Computed values

## InH2 + PH3 dissociation channel of the isolated InH2(PH3) molecule
ωB97M-V//ωB97X-D3(BJ) results
remark: not checked against measurements
bond dissociation energy at 0 K: 0.29 eV

## gas-phase dissociation HfBr(NMe2) → Hf(NMe2) + Br
CCSD(T)//ωB97X-D3(BJ) results
remark: not checked against measurements; the spin-orbit correction may lower a closed shell slightly too much
bond dissociation energy at 0 K: 4.57 eV

## the gas-phase dissociation SnMeBr2 → SnBr2 + CH3
ωB97M-V//ωB97X-D3(BJ) results
remark: not checked against measurements
bond dissociation energy at 0 K: 1.03 eV

## gas-phase dissociation 4-FC6H4NH2 → C6H6N (SMILES Nc1cc[c]cc1) + F, parent molecule: 4-fluoroaniline
B2GP-PLYP-D3(BJ)//ωB97X-D3(BJ) results
remark: not checked against measurements
bond dissociation energy at 0 K: 5.40 eV

## gas-phase dissociation InEt2Cl → InEtCl + C2H5
r2SCAN-D4//ωB97X-D3(BJ) results
remark: not checked against measurements
bond dissociation energy at 0 K: 2.06 eV

## unimolecular decomposition of SiHFI(g) to SiHI(g) and F(g)
r2SCAN-D4//ωB97X-D3(BJ) results
remark: not checked against measurements
bond dissociation energy at 0 K: 5.29 eV

## the gas-phase dissociation SiF3(hfac) → SiF3 + hfac, hfac: hexafluoroacetylacetonato
PBE0-D3(BJ)//ωB97X-D3(BJ) results
remark: not checked against measurements
bond dissociation energy at 0 K: 4.45 eV

## unimolecular decomposition of CF2CFCF2(g) to CF2CFCF(g) and F(g), parent molecule: pentafluoroallyl radical
CCSD(T)//ωB97X-D3(BJ) results
remark: not checked against measurements
bond dissociation energy at 0 K: 4.27 eV

## gas-phase dissociation HfCl4(NHMe2) → HfCl4 + HNMe2
B2GP-PLYP-D3(BJ)//ωB97X-D3(BJ) results
remark: not checked against measurements
bond dissociation energy at 0 K: 1.21 eV

## gas-phase dissociation AlF3(py) → AlF2(py) + F, py: pyridine
B2GP-PLYP-D3(BJ)//ωB97X-D3(BJ) results
remark: not checked against measurements
bond dissociation energy at 0 K: 7.13 eV

## unimolecular decomposition of GaCl2(NH2)(g) to GaCl(NH2)(g) and Cl(g)
ωB97M-V//ωB97X-D3(BJ) results
remark: not checked against measurements
bond dissociation energy at 0 K: 4.35 eV

## the gas-phase dissociation W(OH)4 → W(OH)3 + OH
r2SCAN-D4//ωB97X-D3(BJ) results
remark: not checked against measurements; a ground state's spin is unsure
bond dissociation energy at 0 K: 4.44 eV